Computed values

1. ScNbZr6 in P-6m2: PBEsol mean atomic volume 21.8 Å3/atom
2. cubic potassium hexachlororhenate, +3% uniaxial strain along [001]: HSE06 (remark: not the ground state) calculated band-gap energy 2.77 eV
3. B1 In3 N2 P2 in P3m1, at 3 GPa: r2SCAN+D3(BJ) D(E) averaged from about 0.2 eV below to about 0.2 eV above E_F 0.079 states/eV per atom
4. Al3 Zn3 Zr2 in Pmmm, +1.5% biaxial strain in the (100) plane: PET-MAD-S 1.6 (machine-learned potential) energy relative to the unstrained structure 3.686 meV/atom, mean biaxial stress (tension positive) 2.272 GPa
5. Ir1 Ni1 Sr1 in Imma, +0.8% uniaxial strain along [100]: r2SCAN-L D(E) averaged from about 0.2 eV below to about 0.2 eV above E_F 0.750 states/eV per atom
6. Y3TiO in Pm-3m: LAK mean atomic volume 23.5 Å3/atom
7. ordered In0.8Al0.1Ga0.1As in Cm, -1% uniaxial strain along [010]: r2SCAN mean atomic volume 27.1 Å3/atom
8. Cd1 F4 H2 in C2/m, at 7.5 GPa: PBEsol mean atomic volume 9.2 Å3/atom
9. MnF3 in Pm-3m: PBEsol crystal density 3.333 g/cm^3, average nearest-neighbor distance 1.910 Å, cell parameter a 3.821 Å, mean distance d_avg of the 6 nearest atoms from the Mn site 1.910 Å [measured: MnF3 (triclinic, distorted rhombohedral, P-1): density 3.66 g/cm³ (powder, X-ray diffraction)]
10. Hf1 Rh5 in Cmmm: PBEsol lowest zone-centre optic mode frequency (negative when imaginary) 124.9 1/cm
11. Ir1 Ru3 in P3m1: PBEsol mean atomic volume 13.5 Å3/atom
12. B1 In2 La1 Mn2 in P4/mmm: LAK magnetic moment 0.94 μB/atom